| crystal | symmetry | functional | remark | result | experiment |
|---|---|---|---|---|---|
| Ni2B (nickel boride) | I4/mcm, #140 | r2SCAN | - | E_f -0.29 eV atom⁻¹ | formation enthalpy = -63.8 kJ/mol (tetragonal, 298 K) |
| UO2F2 | R-3m | HSE06+D3 | - | net spin moment 0.00 Bohr magnetons per atom | - |
| NaScO2 (sodium scandium oxide) | P63/mmc, #194 | BEEF-vdW | - | net spin moment 0.00 Bohr magnetons per atom | - |
| SnSe doped to 10^15.6 cm⁻³ with silver, grown at 300 °C in 10^0 bar of hydrogen with the anion chemical potential a fraction 1 of the way from the anion-poor to the anion-rich limit, and subsequently annealed at 250 °C | - | VASP (PBEsol with hybrid band edges) | - | common logarithm of the number of holes per cubic centimeter 18.00; acceptor ionisation energy 0.00916 eV; base-10 logarithm of the equilibrium solubility in cm⁻³ 18.27; dopant supersaturation -0.330 eV | - |
| Sr2SnF6 | C2/m | r2SCAN+rVV10 | - | net spin moment 0.00 Bohr magnetons per atom | - |
| SnSe, doped with 10^17 cm⁻³ Na, grown at 490 °C with anion share 1 | - | HSE (33% exact exchange) defect energies in mass action | in holes, at the solubility limit | log10 of the doping limit per cubic centimeter 19.59 | - |
| NpAl2Si | P4/mmm | r2SCAN | - | ferromagnetic stabilization energy relative to the lowest competing magnetic order -64 meV per magnetic atom | - |
| Mg2GaTaO6 (magnesium gallium tantalum oxide) | R3, #146 | r2SCAN+rVV10 | - | atomic volume 10.3 A^3/atom | - |